DFT results

We ran r2SCAN+rVV10//rev-vdW-DF2 on CH2OH/Ru(10-11) (remark: the same calculation in rev-vdW-DF2 missed its lab check) and found that its formation energy (against CH4(g), H2O(g) and H2(g)) is 0.51 eV.
We ran r2SCAN+rVV10//rev-vdW-DF2 on O atom adsorbed on Mo(110) at a Br precoverage of 6.2 nm⁻² (1.12 nm² cell) (remark: the same calculation in rev-vdW-DF2 missed its lab check on clean surfaces) and found that its formation energy (against H2O(g) and H2(g)) is -1.64 eV and its change in adsorption energy from the clean surface (positive if weaker) is 0.27 eV.
We ran RPBE//rev-vdW-DF2 on Ir(cyclo[CCHCHCHCH])(cod) adsorbed on Ir(111) (cod: 1,5-cyclooctadiene) (remark: the same calculation in rev-vdW-DF2 missed its lab check) and found that its formation energy (against Ir(s), CH4(g) and H2(g)) is 15.22 eV.
We ran HSE06 on F_O in a-InGaZnO4 (cooling rate 270 K/ps) (at an O site originally bonded to Ga at 1.83 Å, Zn at 2.02 Å, In at 2.14 Å, In at 2.21 Å, Fermi level at the conduction band minimum, against ½F2 and ½O2) (remark: a learned potential made the glass; not checked against measurements; one site in one model; includes a lasting rearrangement of the glass) and found that its formation energy (charge -1) is 1.10 eV.